DFT results

hexagonal Pt3In2 (P6_3/mmc), (0001) slab
functional: DFT-r2SCAN
adsorption energy of H by r2SCAN: -0.59 eV
adsorption energy of S by r2SCAN: -0.78 eV
adsorption energy of H less that of S by r2SCAN: 0.19 eV

cubic Er3Ni6Si2 (Im-3m), (110) slab
functional: DFT-r2SCAN
adsorption energy of H by r2SCAN: -1.418 eV
adsorption energy of CO by r2SCAN: -2.53 eV
adsorption energy of H less that of CO by r2SCAN: 1.11 eV

β′-AgCd, (110) slab
functional: DFT-r2SCAN
adsorption energy of H by r2SCAN: 0.21 eV
adsorption energy of S by r2SCAN: -0.86 eV
adsorption energy of H less that of S by r2SCAN: 1.08 eV

orthorhombic WNi2 (Immm)
functional: DFT-r2SCAN
adsorption energy of H by r2SCAN: -0.85 eV
adsorption energy of O by r2SCAN: -0.97 eV
adsorption energy of H less that of O by r2SCAN: 0.12 eV

Ti4ZnAl5 (P4/m), (121) surface, slab: large
functional: DFT-r2SCAN
adsorption energy of H by r2SCAN: -1.05 eV
adsorption energy of OH by r2SCAN: -2.265 eV
adsorption energy of H less that of OH by r2SCAN: 1.22 eV

orthorhombic KPd2Sb (Pnma), (101) slab, slab: large
functional: DFT-r2SCAN
adsorption energy of H by r2SCAN: -0.76 eV
adsorption energy of CO by r2SCAN: -2.08 eV
adsorption energy of H less that of CO by r2SCAN: 1.32 eV

Cu6GaO8 (Fm-3m), (111) surface
functional: DFT-r2SCAN
adsorption energy of H by r2SCAN: -1.77 eV
adsorption energy of CH3 by r2SCAN: -0.47 eV
adsorption energy of H less that of CH3 by r2SCAN: -1.30 eV

Hf3NiC (Cmcm), (130) surface, slab: large
functional: DFT-r2SCAN
adsorption energy of H by r2SCAN: -1.229 eV